{"formula": "W(110)/amorphous Al₂O₃/W(110) with an excess of 6.2 O atoms nm⁻²", "case": "Al atom (bonded to 4 O at 1.75 to 1.88 Å and 1 H at 1.80 Å; bonded to the added H; 2.8 Å into the amorphous Al2O3 from the electrode's outer plane) at H on O's site (1.5 Å into the amorphous Al2O3 from the electrode's outer plane) in a stack", "xc": "r2SCAN ΔSCF", "remark": "atoms' shifts narrowly missed their lab check; one small model of the interface; the stack has a lower, rebuilt form; includes a wider rearrangement of the stack; atoms move off their sites; the oxide's binding energies are probably too high", "Al 2p XPS peak position in binding energy (EF = 0, calibrated to one measured peak) [eV]": 74.73}
{"formula": "Mo(110)/amorphous Al₂O₃/Mo(110) with an excess of 6.2 O atoms nm⁻²", "case": "Al atom (bonded to 3 O at 1.72 to 1.77 Å and 1 C at 1.89 Å; bonded to the added C; 2.8 Å into the amorphous Al2O3 from the electrode's outer plane) at C on O's site (0.9 Å outside the electrode's outer plane) in a stack", "xc": "PBEsol ΔSCF on r2SCAN geometries", "remark": "atoms' shifts narrowly missed their lab check; one small model of the interface; the stack has a lower, rebuilt form; includes a wider rearrangement of the stack; atoms move off their sites; the oxide's binding energies are probably too high", "Al 2p XPS peak position in binding energy (EF = 0, calibrated to one measured peak) [eV]": 73.64}